Computed values

cubic OsIrP [F-43m, #216] | r2SCAN, from the optical spectrum | Drude plasma frequency 8.62 eV
orthorhombic Ca3Tl5 [Cmcm, #63] | r2SCAN+rVV10 | largest principal plasma frequency 3.40 eV | plasma frequency anisotropy (ωp,max − ωp,min) 0.09 eV
alpha-GeTe [R3m, #160], start: r²SCAN | GW (G0W0 from r2SCAN) | computed band-gap energy 0.80 eV [experiment: optical gap = 0.8 eV (crystalline, approximate absorption edge, probably Burstein-shifted above the true gap)]
orthorhombic InOCl [Pmmn, #59] | optB86b-vdW | E_f -1.54 eV atom⁻¹
hexagonal Sm2OTeF2 [P63/m, #176] | r²SCAN | mass density 7.22 g/cm³ | energy relative to competing phases 38 meV atom⁻¹
tetragonal Ba4Sb2O [P4/nmm, #129] | r²SCAN | magnetic moment per atom 0.00 μB/atom
hexagonal GeNbS2 [P63/mmc, #194] | GGA-PBE | computed band-gap energy 0.00 eV
cubic CdPo [F-43m, #216] | r2SCAN+rVV10 (remark: only rough, in a semimetal) | ratio of the second-largest to the largest principal plasma energy 1
K2Hf(BO3)2 [P-3] | r2SCAN, on the structure from r2SCAN | high-frequency dielectric constant calculated with r2SCAN 2.80
RbAgSe [Pnma] | HSE | computed minimum direct band gap 2.98 eV
LuThO3Br [P4/nmm] | optB86b-vdW | cell volume per atom 17.1 Å³/atom
B1 ThSe | r2SCAN+rVV10 | optical transmission window width above the lowest-energy plasmon 0.00 eV | spectral width of the hyperbolic region 0.00 eV | chroma C* 40 | CIELAB lightness 83 | a* (redness/greenness) 0.00 | CIELAB b* 40
monoclinic Na3VO4 [P21, #4] | HSE06, on the structure from r2SCAN | optical dielectric constant ε∞ calculated with HSE06 2.62
cubic MgPd6SnB [F-43m, #216] | r2SCAN, quasi-harmonic to first order | average linear CTE at 300 K (r2SCAN) 14.0 10⁻⁶/K | average linear thermal expansion coefficient from 300 to 1000 K calculated with r2SCAN 14.7 10⁻⁶/K | average Grüneisen parameter at 300 K (r2SCAN) 2.53 | αV BT (300 K, r²SCAN) 6.50 MPa/K
tetragonal Ti2TcB2 [P4/mbm, #127] | GGA-PBEsol | phonon-limited resistivity along the most conductive direction at 300 K 4.99 μΩ cm | electrical resistivity anisotropy ratio (max/min) 3.68 | phonon-limited electrical resistivity at 77 K from the Ziman formula 0.45 μΩ cm | temperature coefficient of resistivity (TCR) due to electron-phonon scattering at 300 K 0.464 % per K | electron momentum relaxation time at 300 K (Drude model) 32.0 fs | Drude plasma frequency ωp from PBEsol 3.97 eV
Ta2O5 [Cmmm] | r2SCAN+rVV10 | E_f -3.10 eV atom⁻¹ [experiment: Ta2O5 (phase not stated): formation enthalpy = -488.8 kcal/mol (298 K, combustion calorimetry)]